First-principles data

We ran HSE06 on Zr-site Y paired with Hf-site La in hafnium zirconate (HfZrO4) [Pc, monoclinic] (ordered alloy, lowest-energy configuration for each charge state) (remark: the pair may not be bound; not checked against measurements) and found that its transition level above the valence band top at a hydrostatic volume change of -1.5% (0/-2) is 1.099 eV, its transition level above the valence band top at a hydrostatic volume change of +1.5% (0/-2) is 1.074 eV, its transition level above the valence band top at -2% biaxial strain in the (001) plane (0/-2) is 1.154 eV, its transition level above the valence band top at +2% biaxial strain in the (001) plane (0/-2) is 1.023 eV, its transition level above the valence band top at -1% strain under uniaxial stress along [100] (0/-2) is 1.068 eV and its transition level above the valence band top at +1% strain under uniaxial stress along [100] (0/-2) is 1.098 eV.
We ran r2SCAN+rVV10 with HSE06 band edges + a hydrogenic model with r2SCAN's band mass on As-site Te in tetragonal Al2SbAs [P-4m2, tetragonal] (alloy with ordered site occupancies, growth conditions best suited to forming the defect, μ_Te − μ_Te(elemental) = -0.88 eV, μ_As − μ_As(elemental) = -1.22 eV) (remark: not checked against measurements) and found that its formation energy with Fermi level at valence band top (charge 0) is 0.55 eV.